Computed values

Crystal; Space group; Method; Result
monoclinic Cu5Ir; C2/m; r2SCAN; on-site magnetic moment m_Ir 0.35 Bohr magnetons
Ba3CuIn; C2/m; r2SCAN; on-site magnetic moment m_In 0.20 Bohr magnetons
cubic NpRb2Cl6; Fm-3m; r2SCAN+U; on-site magnetic moment m_Np 2.86 Bohr magnetons
hexagonal Al3CoHf3Ge2; P-62m; r2SCAN; "on-site magnetic moment m_Hf 0.06 Bohr magnetons; on-site magnetic moment m_Co 0.93 Bohr magnetons"
orthorhombic Fe5Hf2B4; Fmmm; r2SCAN; on-site magnetic moment m_Hf -0.16 Bohr magnetons
trigonal YbCdO2H2Cl2; P3m1; r2SCAN+rVV10; on-site magnetic moment m_Yb 0.18 Bohr magnetons
Ba4AgSe3; Pmmm; r2SCAN+rVV10; on-site magnetic moment m_Ag 0.04 Bohr magnetons
hexagonal In3Fe2Zr3; P-62m; r2SCAN; "on-site magnetic moment m_Zr -0.40 Bohr magnetons; on-site magnetic moment m_Fe 2.27 Bohr magnetons"
rhombohedral HfPu3K4Te8; R-3m; r2SCAN+rVV10; "on-site magnetic moment m_Pu 5.15 Bohr magnetons; on-site magnetic moment m_Hf 0.09 Bohr magnetons"
monoclinic Al3Nb4Y2C3; C2/c; r2SCAN; on-site magnetic moment m_Y 0.04 Bohr magnetons
monoclinic UTe4Cl6; C2/m; r2SCAN+rVV10; on-site magnetic moment m_U 1.73 Bohr magnetons
Ni15IrGe4; P4/mmm; r2SCAN; on-site magnetic moment m_Ir 0.82 Bohr magnetons